Computed values

We ran MACE-MPA-0 (machine-learned potential) on ordered In0.6Al0.4As [R3m] (+3% [0001] uniaxial strain) and found that its lowest zone-centre optic mode frequency (negative when imaginary) is 32.50 cm-1.
We ran DD-r2SCANH on 33R-SiC (+1% biaxial (11-20) strain at constant perpendicular cell length) and found that its calculated band-gap energy is 3.08 eV. As measured, unstrained SiC (33R, R3m) has a band gap of 3.0 eV (4.2 K).
We ran HSE06 on RbK2TlCl4 [P2/m] and found that its calculated band-gap energy is 5.15 eV.
When TiPTe [Immm] is calculated with HSE06, the lowest zone-centre optic mode frequency (negative when imaginary) is 129.6 cm-1.
We ran r2SCAN on BaPtSi3 [I4mm] and found that its V/N is 19.7 Å^3/atom.
When V2TiSiC4 [P3m1] (on the lattice of Ta2TiSiC4) is calculated with PBEsol (remark: without LO-TO splitting), the highest optical phonon frequency at Γ is 644 cm-1.
We ran PBEsol on ordered Zn0.75Cd0.25S0.25Se0.5Te0.25 [P1] (+1.6% [001] uniaxial strain) and found that its strain energy is 1.275 meV/atom and its tension-positive uniaxial stress is 1.067 GPa.
We ran LDA on BiSbTe5 [Cm] (-3% [010] uniaxial strain) and found that its lowest zone-centre optic mode frequency (negative when imaginary) is 37.94 cm-1.
When GdInAl3 [I4mm] is calculated with r2SCAN (remark: not the ground state), the calculated band-gap energy is 0.00 eV.
When Zr2MoAu [Fm-3m] (+1% isotropic strain within the (001) plane) is calculated with PET-OMat-S (machine-learned potential), the lowest zone-centre optic mode frequency (negative when imaginary) is 120.5 cm-1.
When Co2NiSi3P6 [C2] is calculated with PBEsol+DMFT, the calculated band-gap energy is 0.00 eV.
When Ba2SnMnO6 [Fm-3m] is calculated with r2SCAN (remark: not the ground state), the formation enthalpy is -2.47 eV/atom.
We ran HSE06 on Ga2Al4P3Sb3 [P3m1] and found that its calculated Eg^dir is 0.286 eV.
When TiAl5Mo3Ni3 [Cmm2] is calculated with r2SCAN, the average distance from Al to its 14 nearest neighbors is 2.800 angstrom.
We ran PET-OMAD-S (machine-learned potential) on ordered Ga0.5Al2.5N2P [P3m1] (remark: without LO-TO splitting) and found that its highest optical phonon frequency at Γ is 726 cm-1.
When Ba2CuAgCd2S5 [Cm] (+0.75% biaxial strain in the (001) plane) is calculated with HSE06, the lowest zone-centre optic mode frequency (negative when imaginary) is 38.20 cm-1.